[rev-vdW-DF2] amorphous SiO2 with 4.1 OH per nm², band of the C-C stretch of CH3 bonded to C (mixed with the wag of CH2 bonded to C and Si; one mode per cell) at the reacting site after the step O-H* + Si(nPr)Cl3 → O-Si(nPr)Cl2* + HCl, 1.5 nm² cell (remark: not checked against measurements; one small patch, and a learned potential made the glass; the product may have lower forms): IR intensity per cell from the dynamic dipole normal to the surface = 0.0 km/mol
[RPBE on r2SCAN+rVV10 geometries] shorted MIM capacitor with a wurtzite Al0.67Sc0.33N(0001) dielectric and Pt(111) electrodes, 10-cation-layer monodomain film, zigzag-chain ordering of the minority cation, abrupt interfaces, face-centered cubic platinum strained to match (remark: not checked against measurements): out-of-plane electric field in the film (negative when opposite to the polarization) = 1.3 MV/cm